Calculated properties

At the DFT-PBEsol level, a neutral O interstitial in FeCo14Ge [P4/mmm] (32-atom cell) shows a density of states within about 0.4 eV of the Fermi energy of 1.173 states/eV per atom, an electron spin polarization in an energy window around EF of -41.87 %, a net magnetic moment of the simulation cell (spin only) of 45.72 μB and a largest atomic spin magnetic moment of 2.450 μB.

At the DFT-PBEsol level, the (112̄0) surface of ordered GaP₀.₅Sb₀.₅ [P3m1, No. 156] (4.1 Å thick film) shows a specific surface energy of 0.4 J m-2.